{"compound": "MnNiN2", "space_group": "I-42d", "system": "(110) surface, 4.5 Å film", "method": "r2SCAN", "mean distance to the closest neighbouring atom [Å]": 1.733, "distance between the top and bottom atomic planes of the slab [Å]": 3.203, "shortest interatomic distance d_min [Å]": 1.632}